Calculated properties

cadmium bismuth antimonide (CdBiSb) (space group P3m1), (11-20) surface, film thickness 10.6 Å by GGA-PBEsol (remark: doubtful) => near-Fermi-level density of states (DOS, window half-width ≈ 0.2 eV) 0.408 states/eV per atom